Computed values

KTaO3 [Pm-3m] | PBEsol | K_0: 203 GPa; vs experiment: bulk modulus = 235 GPa (cubic perovskite, adiabatic)
Gd3NTe3 [Pnma] | r2SCAN (remark: the magnetic order is undecided) | maximum local moment m_max: 6.91 Bohr magnetons | saturation magnetisation μ_0M_s: 0.41 T | energetic preference for ferromagnetism over the lowest-lying alternative ordering: -3 meV per magnetic atom
cubic Si₃As₂H₆ [I2₁3], (301) surface | r2SCAN | surface energy σ: 0.35 J/m²
monoclinic sodium lithium magnesium telluride (NaLi₅MgTe₄) [P2₁/m], (001) surface | r2SCAN+rVV10 | semilocal electron affinity χ = E_vac − E_C: 1.48 eV | ionization potential (semilocal DFT): 4.30 eV
tetragonal potassium thorium oxide (KTh₂O₂) [I4/mmm] | r2SCAN | heat of formation: -2.00 eV atom⁻¹
orthorhombic KNbTeO₆ [Ima2], (011) surface | r2SCAN | surface energy σ: 0.92 J/m²
tetragonal Th₄AgHg intermetallic [I422] | r2SCAN+rVV10 | heat of formation: -0.13 eV atom⁻¹
tetragonal CaCo₂Pt₁₀Sn₃ intermetallic [P4/mmm], (114) surface | r2SCAN | ΔE_ads of undissociated H₂O at the r²SCAN level: -0.83 eV
monoclinic hafnium titanium tin oxide (Hf₂TiSnO₈) [P2] | r2SCAN | K_0: 194 GPa
Li2Mg3BeIn2Te8 [P1] | r2SCAN+rVV10 | heat of formation: -0.80 eV atom⁻¹
trigonal Al₃₅CmN₃₆ [P3m1] | r2SCAN | heat of formation: -1.59 eV atom⁻¹
orthorhombic samarium aluminum oxide (SmAlO₃) [Pnma] | r2SCAN | shear modulus: 125 GPa | Young modulus: 309 GPa; vs experiment: shear modulus = 123 GPa (perovskite, isotropic aggregate)